Relaxed structures from a DFT study of C on Ge's site next to C on Ge's site in Ge (Fd-3m)

They can include metastable forms and reference structures, such as a clean host or a free molecule. Learned potentials proposed many of the starting structures, and made any amorphous part.

A periodic cell (C2Ge214), relaxed in HSE06:
216
Lattice="-16.9712 0.0001 0 -0.0001 16.9732 0 0 0 -16.9735" pbc="T T T"
C -16.508 11.779 -16.51
Ge -1.82 9.496 -16.411
Ge -16.268 0.694 -16.27
Ge -10.652 0.662 -16.273
Ge -4.918 0.677 -16.267
Ge -13.442 3.538 -16.268
Ge -7.765 3.55 -16.271
Ge -2.115 3.54 -16.269
Ge -16.26 6.379 -16.263
Ge -10.637 6.397 -16.267
Ge -4.867 6.448 -16.271
Ge -7.774 9.2 -16.269
Ge -13.506 9.255 -16.273
Ge -10.621 12.019 -16.27
Ge -4.936 12.027 -16.263
Ge -13.577 14.71 -16.278
Ge -7.777 14.845 -16.268
Ge -2.06 14.781 -16.273
Ge -15.152 10.754 -15.154
Ge -0.562 13.135 -15.154
Ge -12.031 2.112 -14.858
Ge -6.351 2.108 -14.86
Ge -0.704 2.118 -14.858
Ge -14.851 4.955 -14.853
Ge -9.206 4.964 -14.86
Ge -3.529 4.961 -14.86
Ge -12.066 7.827 -14.852
Ge -6.354 7.786 -14.86
Ge -0.7 7.85 -14.913
Ge -9.197 10.611 -14.858
Ge -3.465 10.615 -14.913
Ge -12.053 13.425 -14.864
Ge -6.36 13.436 -14.853
Ge -14.862 16.235 -14.864
Ge -3.488 16.222 -14.852
Ge -9.202 16.256 -14.858
Ge -13.577 12.011 -13.579
Ge -16.276 14.71 -13.579
Ge -2.121 6.41 -13.485
Ge -4.905 9.194 -13.485
Ge -16.271 9.255 -13.508
Ge -2.06 12.016 -13.508
Ge -13.447 0.69 -13.449
Ge -7.781 0.703 -13.444
Ge -2.113 0.697 -13.443
Ge -16.266 3.538 -13.444
Ge -10.612 3.533 -13.444
Ge -4.945 3.538 -13.445
Ge -13.439 6.374 -13.441
Ge -7.777 6.369 -13.445
Ge -10.617 9.202 -13.443
Ge -7.777 12.021 -13.444
Ge -10.625 14.84 -13.449
Ge -4.941 14.848 -13.441
Ge -0.706 4.981 -12.054
Ge -14.85 7.827 -12.067
Ge -12.104 10.614 -12.106
Ge -6.334 10.609 -12.054
Ge -14.862 13.425 -12.054
Ge -3.488 13.437 -12.067
Ge -0.702 16.183 -12.106
Ge -14.856 2.113 -12.033
Ge -9.194 2.121 -12.027
Ge -3.528 2.12 -12.027
Ge -12.025 4.954 -12.027
Ge -6.364 4.951 -12.026
Ge -9.194 7.787 -12.027
Ge -3.532 7.784 -12.032
Ge -0.711 10.605 -12.036
Ge -9.202 13.431 -12.033
Ge -12.026 16.261 -12.028
Ge -6.361 16.262 -12.027
Ge -16.27 0.662 -10.653
Ge -10.652 12.017 -10.653
Ge -10.61 0.704 -10.612
Ge -4.947 0.707 -10.609
Ge -13.442 3.533 -10.613
Ge -7.779 3.536 -10.61
Ge -2.114 3.55 -10.622
Ge -16.265 6.397 -10.638
Ge -10.607 6.368 -10.609
Ge -4.946 6.369 -10.612
Ge -13.442 9.202 -10.619
Ge -7.765 9.202 -10.622
Ge -2.12 9.195 -10.613
Ge -16.268 12.019 -10.622
Ge -4.918 12.022 -10.638
Ge -13.447 14.84 -10.626
Ge -7.781 14.845 -10.613
Ge -2.113 14.846 -10.619
Ge -12.025 2.121 -9.195
Ge -6.362 2.122 -9.194
Ge -0.703 2.108 -9.208
Ge -14.857 4.964 -9.207
Ge -9.192 4.952 -9.194
Ge -3.529 4.955 -9.191
Ge -12.026 7.787 -9.196
Ge -6.359 7.786 -9.191
Ge -0.705 7.786 -9.196
Ge -14.856 10.611 -9.198
Ge -9.206 10.613 -9.208
Ge -3.529 10.61 -9.196
Ge -12.031 13.431 -9.203
Ge -6.351 13.43 -9.207
Ge -0.705 13.431 -9.198
Ge -14.856 16.257 -9.203
Ge -9.194 16.262 -9.195
Ge -3.528 16.262 -9.196
Ge -13.442 0.703 -7.782
Ge -7.779 0.706 -7.78
Ge -2.114 0.694 -7.766
Ge -10.609 3.536 -7.78
Ge -4.946 3.537 -7.778
Ge -16.268 3.55 -7.766
Ge -13.443 6.369 -7.778
Ge -7.777 6.369 -7.778
Ge -2.115 6.375 -7.77
Ge -16.267 9.2 -7.776
Ge -10.62 9.202 -7.766
Ge -4.94 9.2 -7.77
Ge -13.442 12.021 -7.778
Ge -7.765 12.019 -7.766
Ge -2.115 12.02 -7.776
Ge -16.266 14.845 -7.778
Ge -10.612 14.845 -7.782
Ge -4.946 14.844 -7.778
Ge -14.857 2.108 -6.352
Ge -9.192 2.122 -6.363
Ge -3.529 2.125 -6.36
Ge -12.024 4.951 -6.365
Ge -6.361 4.954 -6.362
Ge -14.858 7.786 -6.355
Ge -9.19 7.786 -6.36
Ge -0.703 10.612 -6.352
Ge -14.851 13.436 -6.361
Ge -9.206 13.43 -6.352
Ge -3.53 13.429 -6.355
Ge -12.025 16.262 -6.362
Ge -6.364 16.263 -6.365
Ge -0.701 4.995 -6.32
Ge -3.524 7.791 -6.347
Ge -12.053 10.609 -6.335
Ge -6.319 10.615 -6.32
Ge -0.706 16.235 -6.335
Ge -16.265 0.677 -4.919
Ge -10.607 0.707 -4.947
Ge -4.946 0.704 -4.947
Ge -13.443 3.538 -4.946
Ge -7.777 3.537 -4.947
Ge -2.115 3.545 -4.941
Ge -16.269 6.448 -4.868
Ge -10.61 6.369 -4.947
Ge -4.945 6.37 -4.946
Ge -13.483 9.194 -4.906
Ge -7.769 9.2 -4.941
Ge -2.109 9.206 -4.919
Ge -16.26 12.027 -4.937
Ge -10.637 12.022 -4.919
Ge -4.867 12.018 -4.868
Ge -13.44 14.848 -4.941
Ge -7.777 14.844 -4.946
Ge -2.121 14.804 -4.906
Ge -12.026 2.12 -3.529
Ge -6.359 2.125 -3.529
Ge -0.705 2.12 -3.529
Ge -14.858 4.961 -3.53
Ge -9.19 4.955 -3.529
Ge -3.524 4.968 -3.525
Ge -12.03 7.784 -3.532
Ge -6.346 7.791 -3.525
Ge -14.911 10.615 -3.466
Ge -9.194 10.61 -3.529
Ge -12.066 13.437 -3.489
Ge -6.354 13.429 -3.53
Ge -0.7 13.376 -3.466
Ge -14.85 16.222 -3.489
Ge -9.195 16.262 -3.529
Ge -3.532 16.257 -3.532
Ge -0.695 7.921 -3.395
Ge -3.394 10.62 -3.395
Ge -13.442 0.697 -2.113
Ge -7.765 0.694 -2.114
Ge -2.12 0.703 -2.12
Ge -16.267 3.54 -2.115
Ge -10.62 3.55 -2.114
Ge -4.94 3.545 -2.116
Ge -13.483 6.41 -2.121
Ge -7.769 6.375 -2.116
Ge -2.109 6.396 -2.109
Ge -10.611 9.195 -2.12
Ge -4.918 9.206 -2.109
Ge -13.506 12.016 -2.061
Ge -7.775 12.02 -2.115
Ge -16.271 14.781 -2.061
Ge -10.617 14.846 -2.113
Ge -4.905 14.804 -2.121
Ge -16.409 9.496 -1.82
Ge -1.82 11.878 -1.82
Ge -14.856 2.118 -0.705
Ge -9.206 2.108 -0.703
Ge -3.529 2.12 -0.706
Ge -12.053 4.981 -0.707
Ge -6.319 4.996 -0.701
Ge -0.703 4.964 -0.704
Ge -14.911 7.85 -0.7
Ge -9.194 7.786 -0.706
Ge -3.394 7.921 -0.695
Ge -12.035 10.605 -0.711
Ge -6.351 10.612 -0.704
Ge -9.197 13.431 -0.705
Ge -3.465 13.376 -0.7
Ge -12.104 16.183 -0.702
Ge -6.334 16.235 -0.707
Ge -0.711 16.253 -0.711
Ge -15.152 13.135 -0.562
C -0.464 10.852 -0.464

A periodic cell (C2Ge214, charge -1, net moment 0.5 μB), relaxed in HSE06:
216
Lattice="-16.9712 0.0001 0 -0.0001 16.9732 0 0 0 -16.9735" pbc="T T T"
C -16.511 11.776 -16.513
Ge -1.817 9.498 -16.417
Ge -16.267 0.693 -16.269
Ge -10.651 0.664 -16.274
Ge -4.919 0.677 -16.266
Ge -13.441 3.538 -16.268
Ge -7.765 3.55 -16.272
Ge -2.115 3.541 -16.269
Ge -16.26 6.38 -16.263
Ge -10.637 6.396 -16.266
Ge -4.868 6.447 -16.275
Ge -7.774 9.2 -16.269
Ge -13.508 9.256 -16.271
Ge -10.621 12.02 -16.269
Ge -4.934 12.026 -16.263
Ge -13.578 14.71 -16.283
Ge -7.776 14.846 -16.268
Ge -2.059 14.779 -16.271
Ge -15.153 10.759 -15.156
Ge -0.557 13.134 -15.156
Ge -12.03 2.112 -14.858
Ge -6.351 2.109 -14.861
Ge -0.705 2.118 -14.858
Ge -14.851 4.956 -14.854
Ge -9.205 4.963 -14.861
Ge -3.53 4.962 -14.86
Ge -12.066 7.828 -14.854
Ge -6.352 7.785 -14.86
Ge -0.702 7.852 -14.915
Ge -9.197 10.611 -14.858
Ge -3.463 10.613 -14.914
Ge -12.055 13.426 -14.864
Ge -6.359 13.436 -14.854
Ge -14.862 16.232 -14.864
Ge -3.487 16.221 -14.854
Ge -9.203 16.257 -14.858
Ge -13.578 12.007 -13.58
Ge -16.28 14.71 -13.58
Ge -13.448 0.69 -13.45
Ge -2.119 6.411 -13.486
Ge -4.905 9.196 -13.486
Ge -16.268 9.256 -13.51
Ge -2.059 12.018 -13.51
Ge -7.78 0.703 -13.445
Ge -2.113 0.696 -13.443
Ge -16.265 3.538 -13.444
Ge -10.612 3.534 -13.445
Ge -4.945 3.537 -13.446
Ge -13.44 6.376 -13.442
Ge -7.777 6.37 -13.446
Ge -10.618 9.202 -13.443
Ge -7.776 12.021 -13.444
Ge -10.625 14.839 -13.45
Ge -4.939 14.848 -13.442
Ge -0.707 4.981 -12.055
Ge -14.851 7.828 -12.068
Ge -12.104 10.617 -12.106
Ge -6.334 10.608 -12.054
Ge -14.862 13.425 -12.057
Ge -3.487 13.435 -12.068
Ge -0.699 16.184 -12.105
Ge -14.856 2.112 -12.032
Ge -9.194 2.12 -12.028
Ge -3.527 2.121 -12.028
Ge -12.025 4.954 -12.027
Ge -6.363 4.952 -12.028
Ge -9.194 7.788 -12.028
Ge -3.531 7.784 -12.034
Ge -0.71 10.605 -12.039
Ge -9.203 13.431 -12.032
Ge -12.027 16.26 -12.029
Ge -6.361 16.262 -12.027
Ge -16.272 0.664 -10.652
Ge -10.651 12.015 -10.652
Ge -10.611 0.704 -10.612
Ge -4.945 0.706 -10.609
Ge -13.443 3.534 -10.614
Ge -7.778 3.536 -10.611
Ge -2.112 3.549 -10.621
Ge -16.264 6.396 -10.639
Ge -10.608 6.37 -10.609
Ge -4.946 6.369 -10.612
Ge -13.44 9.202 -10.62
Ge -7.766 9.203 -10.621
Ge -2.119 9.196 -10.614
Ge -16.267 12.02 -10.623
Ge -4.919 12.023 -10.639
Ge -13.448 14.839 -10.626
Ge -7.78 14.844 -10.614
Ge -2.113 14.847 -10.62
Ge -12.026 2.121 -9.195
Ge -6.362 2.122 -9.194
Ge -0.702 2.109 -9.207
Ge -14.858 4.963 -9.207
Ge -9.193 4.953 -9.194
Ge -3.528 4.956 -9.192
Ge -12.026 7.788 -9.195
Ge -6.359 7.787 -9.192
Ge -0.705 7.786 -9.196
Ge -14.855 10.611 -9.198
Ge -9.206 10.614 -9.207
Ge -3.529 10.61 -9.196
Ge -12.03 13.431 -9.204
Ge -6.352 13.428 -9.207
Ge -0.705 13.431 -9.198
Ge -14.856 16.257 -9.204
Ge -9.194 16.261 -9.195
Ge -3.527 16.261 -9.195
Ge -13.443 0.703 -7.782
Ge -7.778 0.705 -7.78
Ge -2.112 0.695 -7.767
Ge -16.269 3.55 -7.766
Ge -10.609 3.536 -7.78
Ge -4.945 3.538 -7.778
Ge -13.444 6.37 -7.779
Ge -7.777 6.37 -7.778
Ge -2.115 6.374 -7.77
Ge -16.266 9.2 -7.775
Ge -10.619 9.203 -7.767
Ge -4.941 9.2 -7.77
Ge -13.442 12.021 -7.778
Ge -7.765 12.018 -7.766
Ge -2.115 12.021 -7.775
Ge -16.265 14.846 -7.778
Ge -10.612 14.844 -7.782
Ge -4.945 14.843 -7.779
Ge -14.859 2.109 -6.353
Ge -9.193 2.122 -6.363
Ge -3.528 2.124 -6.36
Ge -12.026 4.952 -6.365
Ge -6.36 4.955 -6.361
Ge -14.858 7.785 -6.353
Ge -9.191 7.787 -6.36
Ge -0.704 10.612 -6.351
Ge -14.851 13.436 -6.36
Ge -9.205 13.428 -6.353
Ge -3.53 13.429 -6.354
Ge -12.025 16.262 -6.362
Ge -6.363 16.262 -6.364
Ge -0.699 4.994 -6.321
Ge -3.523 7.792 -6.347
Ge -12.052 10.608 -6.335
Ge -6.32 10.616 -6.321
Ge -0.707 16.235 -6.335
Ge -16.264 0.677 -4.919
Ge -10.608 0.707 -4.946
Ge -4.946 0.704 -4.947
Ge -13.444 3.537 -4.946
Ge -7.777 3.538 -4.946
Ge -2.115 3.546 -4.942
Ge -16.272 6.447 -4.868
Ge -10.61 6.369 -4.947
Ge -4.944 6.371 -4.945
Ge -13.484 9.196 -4.906
Ge -7.768 9.2 -4.942
Ge -2.109 9.206 -4.916
Ge -16.26 12.026 -4.935
Ge -10.637 12.023 -4.919
Ge -4.868 12.015 -4.868
Ge -13.44 14.848 -4.94
Ge -7.777 14.843 -4.946
Ge -2.12 14.803 -4.906
Ge -12.026 2.121 -3.528
Ge -6.359 2.124 -3.528
Ge -0.705 2.12 -3.53
Ge -14.858 4.962 -3.531
Ge -9.191 4.956 -3.528
Ge -3.523 4.968 -3.524
Ge -12.032 7.784 -3.532
Ge -6.346 7.792 -3.524
Ge -14.912 10.613 -3.463
Ge -9.195 10.61 -3.53
Ge -12.066 13.435 -3.488
Ge -6.353 13.429 -3.531
Ge -0.702 13.375 -3.464
Ge -14.852 16.221 -3.488
Ge -9.194 16.261 -3.528
Ge -3.532 16.256 -3.532
Ge -0.691 7.922 -3.394
Ge -3.393 10.625 -3.394
Ge -13.44 0.696 -2.113
Ge -7.766 0.695 -2.113
Ge -2.12 0.702 -2.12
Ge -16.266 3.541 -2.116
Ge -10.619 3.549 -2.113
Ge -4.941 3.546 -2.116
Ge -13.484 6.411 -2.12
Ge -7.768 6.374 -2.116
Ge -2.109 6.4 -2.11
Ge -10.612 9.196 -2.12
Ge -4.915 9.206 -2.11
Ge -13.508 12.018 -2.059
Ge -7.774 12.021 -2.116
Ge -16.269 14.779 -2.059
Ge -10.619 14.847 -2.113
Ge -4.905 14.803 -2.12
Ge -16.415 9.498 -1.818
Ge -1.817 11.873 -1.818
Ge -14.855 2.118 -0.705
Ge -9.206 2.109 -0.702
Ge -3.529 2.12 -0.706
Ge -12.053 4.981 -0.708
Ge -6.32 4.994 -0.699
Ge -0.704 4.965 -0.705
Ge -9.195 7.786 -0.706
Ge -14.912 7.852 -0.702
Ge -3.393 7.922 -0.691
Ge -12.037 10.605 -0.711
Ge -6.35 10.611 -0.705
Ge -9.197 13.431 -0.705
Ge -3.463 13.375 -0.703
Ge -12.103 16.184 -0.699
Ge -6.334 16.235 -0.707
Ge -0.71 16.251 -0.711
Ge -15.153 13.134 -0.557
C -0.461 10.855 -0.461

A periodic cell (C2Ge214), relaxed in HSE06:
216
Lattice="-16.9712 0.0001 0 -0.0001 16.9732 0 0 0 -16.9735" pbc="T T T"
C -1.879 9.436 -16.509
Ge -16.567 11.72 -16.411
Ge -16.271 0.702 -16.268
Ge -10.622 0.692 -16.27
Ge -4.944 0.705 -16.267
Ge -2.119 3.549 -16.269
Ge -13.468 3.565 -16.266
Ge -7.734 3.58 -16.272
Ge -16.326 6.434 -16.272
Ge -10.61 6.371 -16.267
Ge -4.809 6.506 -16.277
Ge -13.45 9.189 -16.261
Ge -7.766 9.197 -16.269
Ge -10.612 12.015 -16.268
Ge -4.881 11.96 -16.272
Ge -13.52 14.767 -16.271
Ge -7.75 14.819 -16.266
Ge -2.126 14.837 -16.261
Ge -0.853 8.08 -15.153
Ge -3.235 10.462 -15.153
Ge -12.035 2.134 -14.859
Ge -6.355 2.13 -14.857
Ge -0.711 2.125 -14.857
Ge -14.898 4.994 -14.851
Ge -9.184 4.959 -14.857
Ge -3.524 4.981 -14.864
Ge -12.027 7.78 -14.852
Ge -6.334 7.791 -14.864
Ge -14.921 10.6 -14.912
Ge -9.19 10.605 -14.857
Ge -12.033 13.43 -14.859
Ge -6.321 13.389 -14.851
Ge -0.715 13.366 -14.912
Ge -14.857 16.255 -14.859
Ge -9.18 16.252 -14.859
Ge -3.536 16.261 -14.852
Ge -2.11 6.505 -13.578
Ge -4.809 9.205 -13.578
Ge -16.326 9.2 -13.507
Ge -13.481 12.021 -13.484
Ge -2.115 11.96 -13.507
Ge -16.265 14.806 -13.484
Ge -13.441 0.704 -13.444
Ge -7.775 0.709 -13.444
Ge -2.121 0.705 -13.443
Ge -16.273 3.545 -13.443
Ge -10.605 3.54 -13.444
Ge -4.939 3.553 -13.448
Ge -13.446 6.368 -13.441
Ge -7.762 6.376 -13.448
Ge -10.61 9.195 -13.443
Ge -7.769 12.014 -13.443
Ge -10.61 14.846 -13.444
Ge -4.947 14.841 -13.441
Ge -0.713 5.033 -12.105
Ge -14.898 7.779 -12.067
Ge -3.524 7.791 -12.054
Ge -12.052 10.607 -12.054
Ge -6.282 10.602 -12.105
Ge -3.536 13.389 -12.067
Ge -0.709 16.235 -12.054
Ge -14.858 2.123 -12.026
Ge -9.192 2.122 -12.026
Ge -3.531 2.13 -12.032
Ge -12.025 4.953 -12.026
Ge -6.36 4.955 -12.028
Ge -9.184 7.785 -12.032
Ge -0.704 10.611 -12.036
Ge -14.855 13.432 -12.031
Ge -9.192 13.429 -12.026
Ge -12.023 16.265 -12.025
Ge -6.361 16.262 -12.026
Ge -2.116 3.58 -10.653
Ge -7.734 9.199 -10.653
Ge -16.273 0.693 -10.621
Ge -10.607 0.707 -10.609
Ge -4.944 0.709 -10.613
Ge -13.439 3.535 -10.608
Ge -7.776 3.539 -10.611
Ge -16.273 6.37 -10.618
Ge -10.605 6.371 -10.613
Ge -4.939 6.376 -10.626
Ge -13.468 9.194 -10.638
Ge -2.119 9.197 -10.621
Ge -16.266 12.021 -10.612
Ge -10.621 12.014 -10.621
Ge -4.945 12.013 -10.618
Ge -13.44 14.847 -10.611
Ge -7.779 14.848 -10.608
Ge -2.122 14.819 -10.638
Ge -12.024 2.12 -9.193
Ge -6.361 2.122 -9.195
Ge -0.712 2.134 -9.207
Ge -14.858 4.954 -9.195
Ge -9.192 4.953 -9.195
Ge -3.531 4.959 -9.203
Ge -12.035 7.786 -9.207
Ge -6.355 7.784 -9.203
Ge -0.711 7.785 -9.197
Ge -14.858 10.606 -9.195
Ge -9.18 10.603 -9.207
Ge -3.53 10.605 -9.197
Ge -12.027 13.429 -9.19
Ge -6.361 13.429 -9.195
Ge -0.71 13.429 -9.195
Ge -14.858 16.26 -9.19
Ge -9.194 16.263 -9.193
Ge -3.529 16.252 -9.207
Ge -13.44 0.705 -7.778
Ge -7.778 0.707 -7.779
Ge -2.118 0.692 -7.765
Ge -16.273 3.548 -7.765
Ge -10.608 3.537 -7.779
Ge -4.944 3.54 -7.782
Ge -13.441 6.372 -7.777
Ge -7.775 6.371 -7.782
Ge -2.121 6.371 -7.777
Ge -16.271 9.195 -7.775
Ge -10.622 9.197 -7.765
Ge -4.944 9.194 -7.777
Ge -13.446 12.016 -7.769
Ge -7.766 12.014 -7.765
Ge -2.12 12.015 -7.775
Ge -16.271 14.841 -7.769
Ge -10.609 14.847 -7.778
Ge -4.943 14.846 -7.777
Ge -14.858 2.118 -6.36
Ge -9.194 2.12 -6.363
Ge -3.529 2.134 -6.351
Ge -12.022 4.953 -6.364
Ge -6.361 4.953 -6.361
Ge -14.857 7.787 -6.354
Ge -9.18 7.786 -6.351
Ge -3.535 7.78 -6.36
Ge -0.712 10.603 -6.351
Ge -9.197 13.429 -6.36
Ge -3.529 13.43 -6.354
Ge -12.026 16.261 -6.361
Ge -6.362 16.265 -6.364
Ge -0.709 4.981 -6.334
Ge -12.067 10.601 -6.319
Ge -6.334 10.607 -6.334
Ge -14.863 13.424 -6.346
Ge -0.715 16.22 -6.319
Ge -16.271 0.697 -4.94
Ge -10.609 0.705 -4.946
Ge -4.943 0.704 -4.946
Ge -13.44 3.538 -4.946
Ge -7.779 3.535 -4.947
Ge -2.122 3.565 -4.918
Ge -16.265 6.412 -4.905
Ge -10.61 6.372 -4.946
Ge -4.947 6.368 -4.941
Ge -13.52 9.198 -4.867
Ge -7.75 9.194 -4.918
Ge -2.126 9.189 -4.936
Ge -16.278 12.009 -4.918
Ge -10.617 12.016 -4.94
Ge -4.903 12.021 -4.905
Ge -13.442 14.845 -4.945
Ge -7.776 14.847 -4.946
Ge -2.117 14.767 -4.867
Ge -12.027 2.118 -3.529
Ge -6.361 2.123 -3.528
Ge -0.71 2.122 -3.529
Ge -14.855 4.959 -3.531
Ge -9.192 4.954 -3.528
Ge -3.536 4.994 -3.488
Ge -12.033 7.787 -3.529
Ge -6.321 7.779 -3.488
Ge -0.715 7.839 -3.465
Ge -9.192 10.606 -3.529
Ge -3.476 10.6 -3.465
Ge -12.04 13.424 -3.524
Ge -6.356 13.432 -3.531
Ge -14.863 16.247 -3.524
Ge -9.197 16.26 -3.529
Ge -3.529 16.255 -3.529
Ge -14.993 10.595 -3.394
Ge -0.72 13.294 -3.394
Ge -13.446 0.697 -2.115
Ge -7.766 0.693 -2.113
Ge -2.12 0.702 -2.115
Ge -16.266 3.539 -2.12
Ge -10.621 3.548 -2.113
Ge -4.945 3.545 -2.113
Ge -13.481 6.412 -2.121
Ge -7.769 6.37 -2.113
Ge -2.115 6.434 -2.06
Ge -10.612 9.195 -2.115
Ge -4.881 9.2 -2.06
Ge -13.468 12.009 -2.108
Ge -7.775 12.021 -2.12
Ge -16.278 14.819 -2.108
Ge -10.617 14.841 -2.115
Ge -4.903 14.806 -2.121
Ge -16.567 9.338 -1.819
Ge -1.977 11.72 -1.819
Ge -14.857 2.122 -0.705
Ge -9.18 2.134 -0.702
Ge -3.53 2.125 -0.704
Ge -12.052 4.981 -0.706
Ge -6.282 5.033 -0.701
Ge -0.704 4.963 -0.71
Ge -14.921 7.84 -0.699
Ge -9.19 7.785 -0.704
Ge -12.036 10.603 -0.703
Ge -6.352 10.611 -0.71
Ge -14.993 13.294 -0.694
Ge -9.192 13.429 -0.705
Ge -3.476 13.366 -0.699
Ge -12.067 16.22 -0.7
Ge -6.334 16.235 -0.706
Ge -0.712 16.251 -0.703
Ge -3.235 8.08 -0.561
C -0.952 10.363 -0.462
